* (0001) face of bare cobalt, ordered monolayer of the amine C4H11N (R-NH2 → RNH2*, R = butyl), 5.44 molecules per nm², 2 per cell: BEEF-vdW on rev-vdW-DF2 geometries (remark: not checked against measurements; uncertain by about 0.2 μB) coating-induced spin moment change of the ferromagnetic slab -0.2 μB per molecule